Calculated properties

formula; symmetry; system; method; remark; result
In3Ga3PAs5; P3m1; C substituting for As (site 2 of 5), 20% C; HSE03; doubtful; "net spin magnetization integrated over the cell 0.491 Bohr magnetons; highest spin moment of any atom 0.156 Bohr magnetons"
Ni2FeMn; #123; Cu-on-Ni substitution (CuNi), 6.25% Cu-doped; DFT-PBE; -; "unit-cell parameter a 2.617 Å; lattice constant c 6.929 Å; average nearest-neighbor distance at the 12-coordinate dopant site 2.575 Å; atomic volume change ΔΩ/Ω_0 0.152 %"
Ag; -; (0001) film, roughly 7 Å in thickness, outermost Ag sites occupied by Au; DFT (LDA); -; theoretical band-gap energy 0.00 eV
GaAlIn2O6; #146; -; DFT-PBE; -; electron effective mass m* 0.22 m_0